DFT results

BaAg2SnTe4 (I-42m) by r²SCAN+rVV10 -> net moment 0.00 μB/atom
YGeTe3 (Cmc21, #36) by r²SCAN+rVV10 -> net moment 0.00 μB/atom
Nb2AsSe (P-6m2, #187) by r²SCAN+rVV10 -> net moment 0.00 μB/atom
La3Bi2ThHO3 (Pmm2, #25) by HSE06 -> net moment 0.00 μB/atom
Ge2Si5As (P-3m1, #164) by r²SCAN+D4 -> net moment 0.00 μB/atom
sodium cobalt arsenide (Na3Co4As4) (I-43m, #217) by r2SCAN -> net moment 0.00 μB/atom
yttrium carbide (Y4C3) (I-43d, #220) by r²SCAN+rVV10 -> net moment 0.00 μB/atom
ZnSnSb2 (R32) by r2SCAN -> net moment 0.00 μB/atom
A15 Mo3Ir by r2SCAN -> net moment 0.00 μB/atom
Na2LiTaNb2O6 (R3m, #160) by r2SCAN -> net moment 0.00 μB/atom
LiGe2Br5 (Cm, #8) by r²SCAN+rVV10 -> net moment 0.00 μB/atom
2H-TaS2 by optB86b-vdW -> net moment 0.00 μB/atom
Cs2Au3 intermetallic (Immm, #71) by r2SCAN -> net moment 0.00 μB/atom
Ti2CuZn intermetallic (Fm-3m, #225) by r2SCAN -> net moment 0.42 μB/atom
AgGe2SbTe4 (R-3m, #166) by r2SCAN -> net moment 0.00 μB/atom
Co2Ni6Zn intermetallic (Immm, #71) by r2SCAN -> net moment 0.81 μB/atom
Tb2MgCu6Al9 intermetallic (P6/mmm, #191) by PBEsol (remark: 4f moments left out) -> net moment 0.00 μB/atom
LiYMg2Cd4Te8 (P-3m1, #164) by r²SCAN+rVV10 -> net moment 0.00 μB/atom
WBO4 (Amm2, #38) by r2SCAN -> net moment 0.00 μB/atom
scandium tantalum carbide (ScTa3C4) (Pm-3m, #221) by r2SCAN -> net moment 0.00 μB/atom
barium bismuth oxide (Ba3Bi2O6) (I4/mmm, #139) by r2SCAN -> net moment 0.00 μB/atom
antifluorite Li2Te by HSE06 -> net moment 0.00 μB/atom
Ga6As4O15 (P-1, #2) by r2SCAN -> net moment 0.00 μB/atom
BiCuOSe (P4/nmm, #129) by r2SCAN -> net moment 0.00 μB/atom